When a Ga atom (bonded to 5 O; 2.96 Å from the defect) at an O vacancy (charge +2; the missing O was bonded to 3 In; nearest metals In at 1.9 Å, In at 2.3 Å, In at 2.3 Å, Ga at 3.0 Å and Ga at 3.5 Å) in amorphous InGaZnO4 (cooled at 3 K/ps) is calculated with r2SCAN (remark: such values missed their lab check; a learned potential made the glass), the ⁷¹Ga quadrupole coupling C_Q (eQV_zz/h) is 10.5 MHz and the quadrupolar asymmetry is 0.63.